Calculated properties

Compound & Space group & Case & Method & Remark & Result \\
\hline
a-InGaZnO (In:Ga:Zn = 1:1:2) & - & Zn atom (bonded to 4 O; 3.70 Å from the defect) at an O vacancy (charge 0; the missing O was bonded to 1 Ga and 3 Zn; nearest metals Ga at 1.4 Å, Zn at 1.7 Å, Zn at 1.7 Å, Zn at 2.3 Å and Zn at 3.3 Å) & LAK on r2SCAN geometries & such values missed their lab check; a learned potential made the glass; the sign means little, as η is near 1 & quadrupole coupling C_Q of ⁶⁷Zn 11.1 MHz \\
Al2SbAs & P-4m2 & Au on Al's site, an ordered alloy & HSE06 & - & emission width at 300 K (hole capture at charge -1) 0.20 eV \\
silicon dangling bond with two Si neighbors and one O neighbor, near the interface between Si(001) and HfO2 & - & 0.4 Å into the Si from interface 1, the upper (001) face of Si against HfO2, total charge 0, reaction: Si-H + HF → Si-F + H2 & r²SCAN & one path at one site in one model; not checked against measurements & energy of the initial state relative to the neutral passivated site alone and HF in the gas 0.00 eV; energy of the transition state relative to the neutral passivated site alone and HF in the gas 0.65 eV; energy of the final state relative to the neutral passivated site alone and HF in the gas -1.02 eV; reaction energy from separated reactants to separated products -1.28 eV \\
Cu(100) with no preadsorbed species & - & band of the rock of CH3 bonded to Si (the higher in wavenumber of 2 such; 3 modes per cell) at the reacting site after the step SiMe3(NMe2) → SiMe3* + NMe2*, in-plane cell area of 1.0 nm² & r2SCAN+rVV10 & such values missed their lab check in r2SCAN+rVV10; the product may have lower forms & harmonic wavenumber (intensity-weighted mean) 825 cm-1; harmonic wavenumber with D in place of H 667 cm-1 \\
pristine MgO(100) & - & band of the Si-C stretch of CH3 bonded to Mg and Si (mixed with the symmetric Si-C stretch of CH3 bonded to Si; one mode per cell) at the reacting site after the step SiMe3(NMe2) → SiMe3* + NMe2*, in-plane cell area of 1.4 nm² & rev-vdW-DF2 & such values missed their lab check in r2SCAN+rVV10; the product may have lower forms & harmonic wavenumber 583 cm-1 \\
BeTe & F-43m, no. 216 & fully relaxed (111)[-1-12] shear deformation & r²SCAN & - & strain energy (at 21% shear strain) 127.7 meV/atom; strain energy (at 24.5% shear strain) 174.3 meV/atom; strain energy (at 28% shear strain) 226.1 meV/atom; strain energy (at 29.8% shear strain) 253.0 meV/atom; strain energy (at 30.6% shear strain) 266.4 meV/atom; strain energy (at 31.5% shear strain) 278.9 meV/atom \\
Pr-doped polar orthorhombic Hf0.5Zr0.5O2 (Pca2₁) with Pr on 6.25% of cation sites and charge-compensating vacancies on 1.56% of O sites & - & zero stress, single Hf15Zr15Pr2O63 SQS cell, homogeneous polarization switching with polar and spacer layers interchanged & LDA & not checked against measurements & energy of the reversed state relative to the start, with the dopants left in place 25.7 meV per formula unit; spontaneous polarization (half the charge switched along c) 49.9 μC/cm² \\
hydroxylated α-cristobalite SiO2(101) (single silanols, 4.9 OH/nm²) & - & band of the Si-O stretch of OH bonded to Si (mixed with the bend of OH bonded to Si; motion of the slab's own bonds; 6 modes per cell) at the reacting site before the step O-SiMe3* + Si2Cl6 → O-Si(SiCl3)Cl2* + SiMe3Cl (earlier: SiMe3(NMe2) binds at O-H and loses NMe2 as HNMe2; SiCl3 = trichlorosilyl), in-plane cell area of 1.6 nm² & r2SCAN+rVV10 & not checked against measurements & infrared intensity (per cell, field normal to the surface) 500 km/mol \\
NaCl & Fm-3m, no. 225 & fully relaxed (111)[11-2] shear deformation & r²SCAN & - & distance between the Na-Cl neighbours that the load stretches most (at 0% shear strain) 2.799 Å; distance between the Na-Cl neighbours that the load stretches most (at 1.4% shear strain) 2.807 Å; distance between the Na-Cl neighbours that the load stretches most (at 3.5% shear strain) 2.820 Å; distance between the Na-Cl neighbours that the load stretches most (at 7% shear strain) 2.843 Å; distance between the Na-Cl neighbours that the load stretches most (at 10.5% shear strain) 2.869 Å; distance between the Na-Cl neighbours that the load stretches most (at 14% shear strain) 2.898 Å \\
aqueous cleavage of the Si-H bond of SiH3-H by OH⁻ with N(CH3)4⁺ & - & 3 additional explicit water molecules, 1 M preassociated etchant, associative pathway & ωB97M-V/SMD//B3LYP-D4 & this method missed its lab check & Gibbs energy of the reactant complex relative to the separated reactants (25 °C) 20.9 kJ/mol; Gibbs energy of the first transition state relative to the separated reactants (Si-O forms, 25 °C) 44.2 kJ/mol; Gibbs energy of the first intermediate relative to the separated reactants (adduct, 25 °C) 33.2 kJ/mol; Gibbs energy of the second intermediate relative to the separated reactants (with the bond broken and a new group on the center, 25 °C) 35.1 kJ/mol; Gibbs energy of the product complex relative to the separated reactants (25 °C) -63.6 kJ/mol \\
homogeneous gas-phase protolytic reaction between HfFI3 and HF producing HfF2I2 and HI & - & - & ωB97X-D3(BJ) & - & Hf-I distance (reacting bond in the first reactant) 2.65 Å; Hf-I Mayer bond order (reacting bond in the first reactant) 1.21; Hirshfeld charge on the Hf in the first reactant 0.55 e; H-F distance (reacting bond in the second reactant) 0.93 Å; H-F Mayer bond order (reacting bond in the second reactant) 0.97 \\
gas-phase dissociative ionization e⁻ + V(NtBu)H3 → V(NtBu)H2⁺ (rearranged) + H + 2 e⁻ & - & - & CCSD(T)//ωB97X-D3(BJ) & not checked against measurements; some of this molecule's thresholds have a large triples correction & thermochemical threshold energy at 0 K 8.92 eV \\
a-InGaZnO (In:Ga:Zn = 1:4:1) & - & O atom (bonded to 1 In, 2 Ga and 1 Zn; 3.84 Å from the defect) at an O vacancy with one H 2.5 Å away (charge +1; as H on metal; the missing O was bonded to 3 Ga; the metals nearest to the vacant site are Ga at 1.8 Å, Ga at 2.2 Å, Ga at 2.3 Å, Zn at 2.8 Å and Ga at 3.1 Å) & HSE06 on r2SCAN geometries & such values missed their lab check; a learned potential made the glass & quadrupole coupling C_Q of ¹⁷O -2.49 MHz \\
otherwise H-saturated Si(110) surface & - & band of the Ge-H stretch of GeH bonded to two Ge and two Si (one mode per cell) at the reacting site after the step GeH3* → GeH* + H2(g) (at two bonded surface atoms (Ge-GeH3 and Ge-H)), in-plane cell area of 1.3 nm² & r2SCAN+rVV10 & not checked against measurements; the product may have lower forms & infrared intensity (per cell, field normal to the surface) 5.6 km/mol \\
a-InGaZnO (In:Ga:Zn = 1:2:1) & - & O atom (bonded to 1 In and 2 Ga at 1.82 to 2.28 Å), sample 6, generated by quenching, no defect introduced & r²SCAN & such values missed their lab check; a learned potential made the glass & quadrupole coupling C_Q of ¹⁷O 4.33 MHz; field-gradient asymmetry η 0.72 \\
supported Zn_4 cluster on bare TaC(100) & - & most stable configuration found, no reaction with the surface & r2SCAN+rVV10 & this method missed its lab check & binding energy per atom against isolated adatoms (positive if bound) 0.59 eV; energy to detach one atom as an isolated adatom 0.91 eV; energy per atom relative to the bulk metal 0.39 eV; binding energy per atom against free atoms (positive if bound) 1.30 eV; energy to split into adsorbed clusters of 2 and 2 atoms 1.07 eV \\